Relaxed structures from a DFT study of Nb on Si's site at the C core of the basal 30° Shockley partial in SiC (P63mc)

They can include metastable forms and reference structures, such as a clean host or a free molecule. Learned potentials proposed many of the starting structures, and made any amorphous part.

The defect in the dipole's cell (C448NbSi447, net moment 1 μB), relaxed in r2SCAN:
896
Lattice="19.1785 -20.1684 -0.681 18.2296 20.1684 0.7312 0 0 12.3107" pbc="T T T"
Si 11.879 0.269 0.042
Si 20.818 -2.199 0.133
C 15.401 -0.329 0.087
C 17.268 -17.957 0.194
Si 20.832 -17.329 0.201
C 20.897 -5.352 0.242
Si 19.106 -4.728 0.229
C 19.053 -2.833 0.158
C 24.432 -2.799 0.185
Si 15.494 -2.219 0.191
Si 26.208 -2.136 0.197
C 15.552 -15.434 0.287
C 20.885 -15.439 0.254
Si 19.112 -14.807 0.263
C 19.14 -12.912 0.293
C 24.502 -12.917 0.32
Si 15.585 -12.288 0.325
Si 20.924 -12.286 0.295
C 15.593 -10.404 0.325
C 20.932 -10.395 0.305
Si 17.37 -9.772 0.303
Si 22.714 -9.76 0.326
C 17.362 -7.879 0.285
C 22.706 -7.859 0.319
Si 15.583 -7.261 0.298
Si 20.918 -7.243 0.285
C 15.563 -5.375 0.27
Si 13.783 -4.756 0.308
Si 24.473 -4.695 0.279
C 13.744 -2.862 0.272
Si 10.251 -2.316 0.328
C 13.806 -12.904 0.364
C 10.258 -10.391 0.425
C 26.289 -10.398 0.388
Si 12.037 -9.775 0.374
C 12.034 -7.893 0.354
Si 10.254 -7.287 0.414
Si 26.285 -7.209 0.394
C 10.25 -5.415 0.416
C 26.28 -5.297 0.36
Si 28.072 -9.764 0.453
C 28.067 -7.853 0.479
Si 8.48 -4.789 0.492
Si 29.894 -4.698 0.544
C 8.487 -2.912 0.529
C 31.672 -5.35 0.597
C 29.938 -2.801 0.604
Si 8.673 0.261 0.588
C 3.202 -2.86 0.67
Si 4.974 -2.245 0.682
Si 31.751 -2.191 0.69
C 31.877 -0.297 0.837
Si 3.276 0.311 0.819
Si 35.416 0.321 0.838
C 4.974 -0.39 0.937
Si 30.14 0.345 0.911
C 3.422 2.204 0.883
C 8.859 2.124 0.996
C 30.201 2.243 1.026
Si 7.072 2.833 0.97
Si 33.738 2.845 0.963
C 7.104 4.721 1.024
Si 5.307 5.349 0.974
Si 7.114 7.867 1.047
Si 28.48 2.972 1.142
Si 10.701 5.301 1.127
Si 32.017 5.375 1.07
C 10.691 7.216 1.128
C 28.491 4.827 1.163
Si 26.71 5.42 1.24
C 26.709 7.297 1.231
Si 12.474 7.855 1.208
Si 28.488 7.904 1.172
C 12.465 9.755 1.218
Si 24.926 10.397 1.225
C 24.928 12.279 1.22
Si 12.472 12.924 1.249
C 24.999 2.252 1.316
C 12.501 4.686 1.261
C 23.183 4.752 1.322
Si 16.079 5.35 1.328
Si 21.405 5.372 1.342
C 16.053 7.246 1.284
C 21.385 7.263 1.309
Si 17.829 7.875 1.305
Si 23.154 7.895 1.284
C 17.818 9.763 1.292
C 23.15 9.774 1.264
Si 14.249 10.39 1.262
Si 19.596 10.396 1.292
C 14.252 12.291 1.282
C 19.601 12.288 1.299
Si 17.826 12.912 1.308
Si 23.157 12.906 1.266
C 17.849 14.802 1.339
C 23.171 14.792 1.297
Si 16.078 15.437 1.339
Si 21.401 15.42 1.337
Si 25.073 0.353 1.437
C 14.345 2.191 1.422
C 19.708 2.216 1.428
Si 12.53 2.789 1.355
Si 17.921 2.837 1.427
Si 23.224 2.864 1.372
C 17.867 4.726 1.359
C 16.128 17.333 1.4
Si 17.917 17.962 1.418
C 23.343 -0.297 1.526
Si 19.809 0.321 1.535
C 17.997 19.858 1.497
C 18.062 -0.322 1.574
Si 14.457 0.299 1.599
C 19.924 -17.957 1.725
Si 18.162 -17.326 1.743
C 16.396 -2.846 1.73
C 21.73 -2.822 1.695
Si 18.152 -2.21 1.685
Si 23.501 -2.181 1.689
C 12.668 -0.35 1.691
C 18.213 -15.437 1.796
Si 16.445 -14.804 1.826
Si 21.793 -14.813 1.802
C 21.819 -12.914 1.831
Si 18.251 -12.289 1.836
C 18.26 -10.401 1.841
Si 20.039 -9.766 1.84
C 14.695 -7.881 1.846
C 20.031 -7.87 1.826
Si 18.248 -7.252 1.817
C 18.226 -5.364 1.78
C 23.581 -5.333 1.82
Si 16.442 -4.739 1.791
Si 21.782 -4.717 1.776
C 27.206 -2.72 1.817
Si 12.831 -2.233 1.802
C 16.471 -12.912 1.856
Si 12.924 -12.275 1.914
Si 23.607 -12.289 1.855
C 12.928 -10.398 1.905
C 23.61 -10.393 1.872
Si 14.703 -9.771 1.866
Si 25.394 -9.756 1.917
C 25.388 -7.845 1.922
Si 12.914 -7.266 1.881
Si 23.597 -7.228 1.863
C 12.895 -5.38 1.863
Si 11.115 -4.758 1.938
Si 27.19 -4.653 1.905
C 11.069 -2.831 1.942
Si 9.365 -9.776 1.973
C 9.363 -7.901 1.959
Si 7.59 -7.281 2.019
Si 28.965 -7.222 2.035
C 7.599 -5.407 2.041
C 28.975 -5.316 2.052
Si 5.84 -4.762 2.106
Si 7.664 -2.262 2.109
Si 29.05 -2.159 2.144
Si 32.579 -4.722 2.16
C 5.881 -2.875 2.169
C 32.629 -2.825 2.228
Si 2.333 -2.211 2.221
C 7.824 -0.367 2.186
Si 34.427 -2.201 2.267
C 2.376 -0.316 2.322
Si 0.64 0.321 2.33
Si 6.023 0.29 2.326
Si 27.634 0.55 2.348
C 34.516 -0.306 2.366
Si 32.758 0.33 2.403
Si 4.347 2.823 2.439
C 29.272 -0.293 2.455
C 6.133 2.183 2.462
C 32.843 2.22 2.497
C 4.396 4.716 2.494
Si 9.79 2.733 2.625
Si 31.091 2.862 2.567
C 9.796 4.653 2.632
C 31.125 4.75 2.615
Si 8.009 5.33 2.576
C 8.013 7.237 2.595
C 27.62 2.369 2.706
Si 29.37 5.419 2.694
C 29.377 7.296 2.703
Si 9.796 7.857 2.658
C 9.789 9.761 2.682
Si 11.571 10.396 2.747
Si 25.852 2.918 2.825
C 25.828 4.791 2.798
Si 13.398 5.331 2.801
Si 24.055 5.396 2.845
C 13.377 7.232 2.762
C 24.044 7.281 2.82
Si 15.155 7.866 2.812
Si 20.494 7.882 2.846
Si 25.818 7.902 2.776
C 15.144 9.759 2.807
C 20.486 9.768 2.829
C 25.816 9.776 2.757
Si 16.925 10.393 2.829
Si 22.262 10.4 2.808
C 11.569 12.303 2.773
C 16.93 12.289 2.842
C 22.266 12.288 2.808
Si 15.151 12.915 2.831
Si 20.492 12.91 2.839
C 11.614 2.139 2.897
C 22.358 2.23 2.93
Si 15.243 2.824 2.95
C 15.194 4.714 2.868
C 20.528 4.735 2.893
Si 18.747 5.36 2.89
C 18.722 7.254 2.85
C 15.175 14.807 2.862
C 20.511 14.795 2.871
Si 18.744 15.432 2.888
C 18.785 17.326 2.948
C 26.054 -0.247 2.991
Si 22.447 0.335 3.047
C 17.041 2.206 2.975
Si 20.578 2.847 2.952
C 15.407 -0.334 3.13
C 20.701 -0.311 3.093
Si 17.153 0.31 3.088
C 19.051 -2.834 3.238
Si 20.816 -2.199 3.213
C 17.265 -17.956 3.272
Si 20.834 -17.333 3.276
C 20.888 -15.442 3.33
Si 19.113 -14.809 3.34
C 15.564 -5.376 3.344
C 20.896 -5.353 3.322
Si 19.105 -4.728 3.308
C 13.745 -2.867 3.328
C 24.448 -2.786 3.262
Si 15.494 -2.222 3.256
Si 26.236 -2.117 3.281
Si 11.797 0.257 3.291
C 15.552 -15.433 3.364
C 13.806 -12.903 3.442
C 19.141 -12.913 3.37
C 24.501 -12.92 3.396
Si 15.585 -12.288 3.402
Si 20.926 -12.289 3.372
C 15.593 -10.403 3.4
C 20.932 -10.397 3.382
Si 17.369 -9.772 3.38
Si 22.714 -9.761 3.404
C 12.034 -7.893 3.431
C 17.363 -7.879 3.361
C 22.705 -7.861 3.397
Si 15.584 -7.261 3.375
Si 20.918 -7.243 3.363
C 26.282 -5.297 3.436
Si 13.784 -4.758 3.381
Si 24.479 -4.688 3.356
C 10.257 -10.391 3.504
C 26.288 -10.398 3.466
Si 12.037 -9.775 3.451
Si 28.071 -9.764 3.531
Si 10.254 -7.288 3.482
Si 26.285 -7.209 3.471
C 10.249 -5.417 3.487
C 28.067 -7.852 3.556
Si 8.477 -4.793 3.579
Si 29.892 -4.699 3.627
C 8.477 -2.918 3.637
Si 10.231 -2.317 3.589
C 31.67 -5.35 3.676
C 3.217 -2.846 3.736
C 29.933 -2.802 3.694
Si 4.998 -2.223 3.719
Si 31.745 -2.187 3.775
C 5.076 -0.327 3.82
Si 3.32 0.31 3.845
Si 8.6 0.265 3.834
C 31.856 -0.293 3.933
Si 35.41 0.322 3.92
Si 30.099 0.353 4.006
C 3.426 2.201 3.955
Si 7.042 2.811 4.036
Si 33.737 2.847 4.041
Si 5.303 5.346 4.05
C 8.818 2.141 4.088
C 30.204 2.241 4.11
C 7.087 4.703 4.086
Si 32.018 5.375 4.148
Si 7.113 7.868 4.125
C 10.223 -0.507 4.151
Si 28.474 2.928 4.229
C 28.486 4.803 4.245
Si 10.704 5.301 4.201
C 10.693 7.216 4.204
Si 28.488 7.906 4.25
C 12.507 4.69 4.332
Si 26.712 5.415 4.319
C 26.71 7.294 4.308
Si 12.475 7.855 4.286
C 12.465 9.755 4.295
C 23.15 9.774 4.341
Si 14.249 10.39 4.34
Si 24.927 10.397 4.303
C 24.929 12.278 4.296
Si 12.471 12.924 4.327
Si 23.157 12.903 4.343
C 24.999 2.262 4.39
Si 12.543 2.798 4.426
Si 23.225 2.865 4.447
C 17.866 4.724 4.437
C 23.183 4.753 4.399
Si 16.078 5.348 4.406
Si 21.405 5.372 4.419
C 16.053 7.245 4.362
C 21.384 7.263 4.386
Si 17.828 7.874 4.382
Si 23.154 7.895 4.36
C 17.817 9.763 4.37
Si 19.596 10.396 4.37
C 14.252 12.291 4.36
C 19.601 12.288 4.377
Si 17.825 12.912 4.386
C 17.849 14.802 4.417
C 23.171 14.784 4.37
Si 16.077 15.436 4.417
Si 21.408 15.427 4.41
Si 25.113 0.37 4.498
C 14.362 2.192 4.494
C 19.706 2.215 4.507
Si 17.918 2.835 4.505
C 16.126 17.332 4.479
Si 17.913 17.962 4.497
C 23.364 -0.288 4.587
Si 19.799 0.32 4.614
C 17.984 19.858 4.583
C 12.852 -0.366 4.746
C 18.044 -0.32 4.654
Si 14.541 0.298 4.66
C 19.931 -17.961 4.802
Si 18.165 -17.33 4.82
C 16.385 -2.843 4.808
C 21.735 -2.819 4.77
Si 18.145 -2.209 4.763
Si 23.506 -2.173 4.762
C 18.215 -15.44 4.874
Si 16.446 -14.805 4.903
Si 21.791 -14.811 4.88
C 16.471 -12.912 4.933
C 21.818 -12.913 4.909
Si 18.252 -12.29 4.914
Si 23.607 -12.292 4.933
C 18.259 -10.401 4.918
Si 14.708 -9.777 4.944
Si 20.039 -9.768 4.918
C 14.706 -7.894 4.923
C 20.03 -7.871 4.903
Si 18.246 -7.252 4.894
Si 23.598 -7.228 4.939
C 12.929 -5.419 4.941
C 18.223 -5.364 4.858
C 23.583 -5.333 4.894
Si 16.437 -4.738 4.869
Si 21.784 -4.715 4.852
C 27.197 -2.73 4.898
Si 12.877 -2.261 4.876
Si 12.924 -12.274 4.991
C 12.929 -10.397 4.983
C 23.61 -10.394 4.95
Si 25.393 -9.756 4.995
C 9.366 -7.893 5.037
C 25.388 -7.844 4.999
Si 12.931 -7.287 4.959
Si 11.156 -4.839 5.012
Si 27.188 -4.656 4.983
C 11.17 -3.009 5.012
Si 9.366 -9.773 5.051
Si 7.588 -7.282 5.097
Si 28.965 -7.224 5.113
C 7.59 -5.41 5.119
C 28.972 -5.32 5.131
Si 5.828 -4.763 5.177
Si 32.58 -4.724 5.237
C 5.845 -2.879 5.234
Si 7.603 -2.254 5.189
Si 29.021 -2.147 5.224
C 32.632 -2.828 5.304
Si 2.349 -2.212 5.292
Si 34.427 -2.202 5.344
C 7.618 -0.358 5.282
C 2.426 -0.317 5.373
C 34.516 -0.307 5.443
Si 0.665 0.316 5.396
Si 5.931 0.305 5.363
C 29.16 -0.262 5.516
Si 32.767 0.331 5.473
C 6.106 2.191 5.536
Si 4.336 2.831 5.517
C 32.846 2.221 5.575
Si 31.095 2.864 5.641
C 4.39 4.721 5.572
Si 8.006 5.314 5.645
Si 9.805 2.744 5.689
C 9.801 4.657 5.706
C 31.126 4.752 5.692
C 8.01 7.226 5.669
Si 9.795 7.853 5.734
C 27.591 2.373 5.779
Si 29.371 5.421 5.764
C 13.376 7.23 5.841
C 29.378 7.296 5.777
C 9.788 9.758 5.76
C 25.817 9.777 5.834
Si 11.57 10.394 5.825
C 10.25 -0.516 5.889
Si 25.837 2.929 5.9
C 15.193 4.713 5.949
C 25.822 4.798 5.877
Si 13.397 5.328 5.882
Si 24.052 5.399 5.922
C 18.722 7.254 5.928
C 24.042 7.283 5.898
Si 15.155 7.865 5.89
Si 20.494 7.882 5.923
Si 25.818 7.903 5.853
C 15.144 9.758 5.885
C 20.486 9.767 5.906
Si 16.925 10.392 5.907
Si 22.262 10.398 5.885
C 11.569 12.301 5.851
C 16.93 12.288 5.919
C 22.266 12.285 5.885
Si 15.151 12.914 5.908
Si 20.494 12.911 5.914
C 15.176 14.805 5.94
C 20.515 14.799 5.945
C 25.947 -0.284 6.047
C 11.643 2.156 5.956
C 22.361 2.23 6.007
Si 15.24 2.823 6.03
Si 20.58 2.846 6.029
C 20.53 4.735 5.97
Si 18.748 5.36 5.967
Si 18.747 15.434 5.964
C 18.793 17.329 6.023
Si 22.458 0.335 6.114
Si 27.589 0.554 6.142
C 17.039 2.206 6.057
C 15.4 -0.33 6.239
C 20.709 -0.311 6.165
Si 11.874 0.266 6.197
Si 17.149 0.311 6.185
C 17.267 -17.957 6.35
C 19.053 -2.833 6.313
C 24.432 -2.799 6.341
Si 15.494 -2.219 6.346
Si 20.818 -2.199 6.288
Si 20.836 -17.335 6.355
C 15.552 -15.434 6.442
C 20.889 -15.444 6.408
Si 19.114 -14.81 6.418
C 19.142 -12.914 6.448
Si 20.926 -12.29 6.45
C 17.362 -7.879 6.44
Si 20.918 -7.243 6.44
C 15.564 -5.376 6.425
C 20.897 -5.352 6.398
Si 19.106 -4.728 6.384
Si 24.473 -4.695 6.434
C 13.745 -2.863 6.426
Si 26.208 -2.136 6.353
C 13.806 -12.904 6.52
C 24.503 -12.925 6.474
Si 15.585 -12.288 6.481
C 15.593 -10.404 6.48
C 20.932 -10.398 6.46
C 26.288 -10.399 6.542
Si 12.038 -9.775 6.53
Si 17.369 -9.772 6.458
Si 22.714 -9.761 6.481
C 12.034 -7.894 6.51
C 22.706 -7.86 6.474
Si 15.583 -7.261 6.453
Si 26.284 -7.209 6.549
C 26.28 -5.298 6.515
Si 13.784 -4.756 6.463
Si 10.253 -2.32 6.483
C 10.258 -10.392 6.581
Si 28.071 -9.765 6.609
C 28.066 -7.853 6.634
Si 10.254 -7.288 6.569
C 10.252 -5.416 6.571
Si 8.481 -4.79 6.643
Si 29.893 -4.698 6.7
C 8.491 -2.912 6.678
Si 8.674 0.247 6.73
C 31.671 -5.35 6.753
C 3.217 -2.851 6.817
C 29.937 -2.801 6.76
Si 4.999 -2.23 6.79
Si 31.75 -2.191 6.846
C 5.071 -0.335 6.865
Si 3.322 0.306 6.928
C 31.876 -0.297 6.994
Si 35.411 0.321 6.993
C 3.427 2.197 7.035
Si 30.139 0.345 7.067
C 8.854 2.115 7.145
Si 7.056 2.788 7.105
Si 33.738 2.846 7.118
Si 5.306 5.338 7.127
C 30.201 2.243 7.182
C 7.094 4.686 7.16
Si 32.017 5.375 7.225
Si 7.113 7.865 7.2
Si 28.479 2.972 7.298
C 28.49 4.827 7.319
Si 10.703 5.301 7.28
C 10.693 7.215 7.282
Si 28.488 7.903 7.327
C 12.502 4.686 7.415
Si 26.71 5.42 7.396
C 16.053 7.246 7.44
C 26.709 7.297 7.386
Si 12.475 7.855 7.363
Si 23.154 7.894 7.439
C 12.465 9.755 7.373
C 17.818 9.763 7.448
C 23.149 9.773 7.42
Si 14.249 10.39 7.418
Si 19.596 10.395 7.446
Si 24.927 10.395 7.381
C 14.252 12.291 7.438
C 24.928 12.276 7.374
Si 12.472 12.924 7.404
Si 23.157 12.9 7.42
C 23.171 14.78 7.447
C 24.999 2.252 7.471
Si 12.531 2.788 7.508
Si 23.224 2.864 7.527
C 17.867 4.726 7.514
C 23.183 4.752 7.477
Si 16.08 5.35 7.484
Si 21.405 5.371 7.498
C 21.384 7.263 7.464
Si 17.829 7.875 7.46
C 19.601 12.288 7.452
Si 17.825 12.912 7.462
C 17.848 14.801 7.493
Si 16.077 15.437 7.493
Si 21.408 15.424 7.489
Si 25.073 0.353 7.593
C 14.346 2.19 7.577
C 19.709 2.215 7.583
Si 17.921 2.837 7.582
C 16.126 17.332 7.555
Si 17.914 17.962 7.571
C 17.989 19.857 7.649
C 18.062 -0.322 7.729
C 23.343 -0.297 7.682
Si 19.809 0.321 7.69
Si 18.152 -2.21 7.84
Si 23.501 -2.181 7.845
C 12.672 -0.352 7.842
Si 14.459 0.299 7.752
C 19.93 -17.961 7.88
Si 18.166 -17.329 7.897
C 18.226 -5.364 7.935
Si 16.442 -4.739 7.946
Si 21.782 -4.717 7.931
C 16.396 -2.846 7.885
C 21.73 -2.822 7.85
C 18.215 -15.44 7.951
Si 16.446 -14.805 7.981
Si 21.795 -14.817 7.957
C 16.471 -12.913 8.011
C 21.82 -12.916 7.987
Si 18.252 -12.29 7.991
Si 23.607 -12.292 8.01
C 18.26 -10.402 7.996
C 23.61 -10.394 8.026
Si 14.703 -9.772 8.022
Si 20.039 -9.767 7.995
C 14.696 -7.881 8.001
C 20.031 -7.871 7.98
Si 12.915 -7.267 8.037
Si 18.248 -7.252 7.972
Si 23.597 -7.229 8.018
C 12.896 -5.38 8.019
C 23.581 -5.333 7.975
C 27.206 -2.72 7.972
Si 12.833 -2.235 7.957
Si 12.924 -12.275 8.069
C 12.928 -10.398 8.061
Si 9.366 -9.777 8.128
Si 25.394 -9.757 8.072
C 9.364 -7.903 8.114
C 25.387 -7.845 8.077
Si 11.116 -4.76 8.093
Si 27.19 -4.653 8.06
C 11.072 -2.835 8.096
Si 7.591 -7.284 8.173
Si 28.965 -7.222 8.191
C 7.601 -5.412 8.193
C 28.974 -5.316 8.207
Si 5.841 -4.769 8.245
Si 32.579 -4.722 8.315
C 5.884 -2.888 8.29
Si 7.668 -2.268 8.257
Si 29.05 -2.159 8.3
C 7.832 -0.374 8.324
C 32.629 -2.825 8.384
Si 2.336 -2.218 8.365
Si 34.428 -2.202 8.422
C 2.392 -0.321 8.434
Si 6.025 0.273 8.375
C 34.517 -0.307 8.523
Si 0.651 0.318 8.467
Si 27.634 0.551 8.504
C 29.272 -0.293 8.611
Si 32.759 0.329 8.559
C 6.13 2.163 8.616
Si 4.35 2.815 8.592
C 4.398 4.71 8.65
C 32.844 2.219 8.653
Si 31.091 2.861 8.723
Si 8.006 5.32 8.719
C 8.011 7.23 8.743
Si 9.791 2.735 8.774
C 9.797 4.652 8.783
C 31.125 4.75 8.77
Si 29.37 5.418 8.85
Si 9.795 7.854 8.811
C 9.788 9.759 8.837
C 27.619 2.369 8.861
C 13.377 7.232 8.917
C 29.377 7.295 8.858
Si 25.818 7.902 8.932
C 25.816 9.775 8.912
Si 11.57 10.394 8.902
C 11.569 12.302 8.929
C 11.617 2.138 9.05
Si 25.852 2.918 8.981
C 15.194 4.714 9.023
C 20.528 4.735 9.049
C 25.828 4.791 8.953
Si 13.398 5.331 8.956
Si 18.747 5.36 9.045
Si 24.055 5.396 9
C 18.722 7.254 9.006
C 24.044 7.281 8.976
Si 15.155 7.866 8.967
Si 20.494 7.882 9.001
C 15.144 9.759 8.963
C 20.486 9.768 8.984
Si 16.925 10.393 8.984
Si 22.262 10.399 8.963
C 16.93 12.289 8.997
C 22.266 12.287 8.964
Si 15.151 12.914 8.986
Si 20.492 12.908 8.991
C 15.176 14.807 9.017
C 20.511 14.792 9.019
Si 18.744 15.431 9.04
C 26.054 -0.247 9.146
C 17.042 2.206 9.13
C 22.357 2.23 9.086
Si 15.244 2.825 9.105
Si 20.578 2.847 9.108
C 18.785 17.324 9.097
C 20.701 -0.311 9.248
Si 17.154 0.311 9.243
Si 22.447 0.335 9.202
C 15.409 -0.334 9.284
C 17.269 -17.958 9.427
Si 20.84 -17.335 9.432
C 19.051 -2.834 9.393
C 24.448 -2.786 9.417
Si 15.494 -2.222 9.411
Si 20.815 -2.199 9.368
Si 26.235 -2.117 9.436
Si 11.812 0.256 9.442
C 15.553 -15.434 9.519
C 20.89 -15.444 9.487
Si 19.115 -14.81 9.495
C 19.141 -12.914 9.525
Si 20.925 -12.287 9.526
C 20.932 -10.396 9.536
Si 17.37 -9.772 9.535
C 17.363 -7.879 9.516
Si 15.584 -7.261 9.53
Si 20.918 -7.243 9.518
C 15.564 -5.376 9.5
C 20.896 -5.353 9.477
Si 13.784 -4.758 9.536
Si 19.105 -4.728 9.463
Si 24.479 -4.689 9.511
C 13.745 -2.867 9.483
C 13.807 -12.904 9.597
C 24.5 -12.918 9.551
Si 15.586 -12.288 9.557
C 15.593 -10.404 9.555
C 26.288 -10.399 9.62
Si 12.038 -9.775 9.606
Si 22.714 -9.761 9.559
C 12.035 -7.894 9.587
C 22.705 -7.861 9.552
Si 10.254 -7.289 9.637
Si 26.285 -7.209 9.626
C 10.25 -5.419 9.642
C 26.282 -5.298 9.591
C 10.257 -10.39 9.66
Si 28.071 -9.765 9.686
C 28.067 -7.853 9.711
Si 8.479 -4.798 9.73
Si 10.237 -2.318 9.74
C 5.006 -0.431 9.748
C 31.671 -5.35 9.831
Si 29.892 -4.699 9.782
C 8.48 -2.926 9.785
C 29.934 -2.802 9.85
Si 4.973 -2.274 9.817
C 3.198 -2.872 9.885
Si 31.746 -2.187 9.93
Si 3.31 0.3 9.961
Si 8.63 0.271 9.952
C 31.857 -0.293 10.089
Si 35.419 0.32 10.073
C 3.44 2.193 10.111
Si 30.1 0.353 10.161
C 8.824 2.145 10.239
Si 7.05 2.821 10.195
Si 33.739 2.846 10.195
C 7.091 4.713 10.233
Si 5.302 5.349 10.205
C 10.247 -0.506 10.287
C 30.204 2.241 10.266
Si 32.018 5.374 10.303
Si 7.113 7.865 10.277
Si 28.474 2.928 10.385
C 28.486 4.803 10.4
Si 10.703 5.301 10.355
C 10.692 7.216 10.359
Si 12.474 7.854 10.44
Si 28.488 7.906 10.405
C 24.998 2.262 10.545
C 12.506 4.691 10.487
Si 26.712 5.415 10.474
C 16.053 7.245 10.518
C 21.384 7.264 10.542
C 26.71 7.294 10.464
Si 17.828 7.874 10.538
Si 23.154 7.895 10.516
C 12.465 9.755 10.451
C 17.817 9.763 10.525
C 23.15 9.774 10.497
Si 14.249 10.39 10.495
Si 19.596 10.395 10.524
Si 24.927 10.398 10.458
C 14.252 12.291 10.515
C 19.601 12.288 10.531
C 24.929 12.279 10.452
Si 12.472 12.924 10.482
Si 17.826 12.912 10.541
Si 23.158 12.905 10.498
C 23.171 14.79 10.523
C 14.363 2.192 10.649
Si 12.544 2.799 10.58
Si 23.225 2.865 10.602
C 17.866 4.725 10.592
C 23.183 4.753 10.554
Si 16.078 5.348 10.562
Si 21.405 5.372 10.575
C 17.85 14.801 10.572
Si 16.079 15.436 10.572
Si 21.398 15.414 10.563
C 16.129 17.332 10.633
Si 17.918 17.96 10.65
C 23.363 -0.288 10.742
Si 25.113 0.37 10.653
C 19.706 2.215 10.662
Si 17.918 2.835 10.661
C 17.999 19.856 10.732
C 18.044 -0.32 10.81
Si 14.546 0.299 10.817
Si 19.799 0.32 10.769
C 21.734 -2.819 10.925
Si 18.145 -2.209 10.918
Si 23.506 -2.173 10.917
C 12.859 -0.365 10.904
C 19.935 -17.962 10.957
Si 18.167 -17.331 10.974
C 18.216 -15.44 11.029
Si 21.785 -14.801 11.037
Si 18.246 -7.252 11.05
C 18.223 -5.363 11.013
C 23.583 -5.333 11.05
Si 16.437 -4.737 11.025
Si 21.784 -4.716 11.007
C 16.385 -2.842 10.964
Si 12.878 -2.26 11.032
Si 16.446 -14.806 11.059
C 16.471 -12.912 11.089
C 21.814 -12.906 11.065
Si 12.925 -12.275 11.146
Si 18.252 -12.289 11.069
Si 23.605 -12.289 11.088
C 12.929 -10.397 11.139
C 18.26 -10.401 11.073
C 23.61 -10.392 11.105
Si 14.708 -9.777 11.099
Si 20.038 -9.767 11.073
Si 25.394 -9.756 11.15
C 14.706 -7.894 11.079
C 20.03 -7.871 11.059
Si 12.931 -7.287 11.114
Si 23.598 -7.228 11.094
C 12.929 -5.419 11.096
Si 27.188 -4.656 11.138
C 27.197 -2.73 11.053
Si 9.365 -9.771 11.207
C 9.364 -7.89 11.193
C 25.388 -7.844 11.155
Si 11.155 -4.838 11.168
C 11.17 -3.009 11.168
Si 7.586 -7.277 11.253
Si 28.965 -7.223 11.268
C 7.586 -5.401 11.275
C 28.972 -5.32 11.286
Si 5.822 -4.752 11.335
Si 7.615 -2.271 11.337
Si 32.581 -4.723 11.392
C 5.829 -2.842 11.388
Si 2.352 -2.22 11.447
Si 29.021 -2.147 11.379
C 7.709 -0.397 11.394
C 32.634 -2.828 11.459
Si 34.43 -2.202 11.499
C 2.445 -0.321 11.526
Nb 5.823 0.261 11.512
C 34.523 -0.307 11.597
Si 0.673 0.315 11.55
Si 32.771 0.331 11.627
C 29.16 -0.262 11.672
C 32.847 2.221 11.73
C 6.136 2.331 11.737
Si 4.342 2.853 11.678
C 4.379 4.742 11.73
Si 9.809 2.746 11.844
Si 31.096 2.864 11.796
C 31.127 4.752 11.847
Si 8.007 5.321 11.802
C 8.011 7.231 11.823
C 27.591 2.373 11.934
C 9.801 4.658 11.862
Si 29.372 5.421 11.919
C 29.378 7.297 11.932
Si 9.795 7.854 11.889
C 9.788 9.759 11.915
C 10.256 -0.512 12.043
C 25.822 4.798 12.033
Si 13.396 5.328 12.037
C 13.375 7.23 11.996
Si 15.154 7.865 12.045
Si 25.818 7.903 12.008
C 15.144 9.758 12.04
C 25.816 9.778 11.99
Si 11.57 10.395 11.98
Si 22.263 10.4 12.041
C 11.569 12.302 12.006
C 22.267 12.289 12.041
C 11.646 2.158 12.111
Si 25.837 2.929 12.055
C 15.192 4.713 12.104
C 20.53 4.735 12.126
Si 18.748 5.36 12.123
Si 24.052 5.4 12.078
C 18.722 7.254 12.083
C 24.043 7.283 12.053
Si 20.495 7.883 12.079
C 20.486 9.768 12.062
Si 16.925 10.392 12.062
C 16.93 12.289 12.075
Si 15.152 12.914 12.064
Si 20.493 12.908 12.071
C 15.177 14.806 12.095
C 20.513 14.792 12.102
Si 18.746 15.432 12.12
C 25.947 -0.284 12.202
C 17.039 2.206 12.213
C 22.361 2.23 12.163
Si 15.24 2.824 12.186
Si 20.58 2.847 12.185
C 18.794 17.328 12.179
C 20.709 -0.311 12.321
Si 17.15 0.312 12.342
Si 22.458 0.336 12.269
Si 27.589 0.554 12.297
